Calculated properties

At the rVV10 level, ZrGeSSe$_{3}$ (space group Cmc2$_{1}$) (remark: without LO-TO splitting) shows a top zone-centre optical mode of 383 1/cm.
At the PBEsol level, LaPtSbO$_{6}$ (space group P312) (remark: without LO-TO splitting) shows a top zone-centre optical mode of 661 1/cm.
According to PBEsol, In3GaP2Sb2 (space group R3m) (remark: without LO-TO splitting) has a top zone-centre optical mode of 335 1/cm.
At the SevenNet-0 (machine-learned potential) level, InAl$_{2}$P$_{2}$Sb (space group P3m1) (remark: without LO-TO splitting) shows a top zone-centre optical mode of 393 1/cm.